Compound	Symmetry	Method	Compression modulus [GPa]
magnesium beryllium phosphide MgBe2P2	P-3m1, no. 164	r²SCAN	94